Calculated properties

According to HSE06, hydrogen interstitial near the heterointerface of an amorphous HfO2 film on amorphous Al2O3 (5.8 Å into the amorphous HfO2 from interface 1, bonded to 1 O at charge +1, bonded to 3 Hf at charge -1) (remark: one site in one model; shallow levels aren't counted; its depth differs with its charge) has a thermodynamically stable charge state with EF at the valence band maximum of amorphous HfO2 of 1 e and a stable charge state with the Fermi level at the conduction band minimum of a-HfO2 of -1 e.

At the r2SCAN level, an O vacancy with added 2 H near the interface of amorphous HfO2 on amorphous SiO2 (1.5 Å into the amorphous SiO2 from interface 1) (remark: one site in one model; shallow levels aren't counted; the passivant doesn't stay bonded at the defect; includes a wider rearrangement of the stack; its depth differs with its charge) shows a thermodynamically stable charge state with EF at the valence band maximum of amorphous HfO2 of 4 e and a stable charge state with the Fermi level at the conduction band minimum of a-HfO2 of 0.00 e.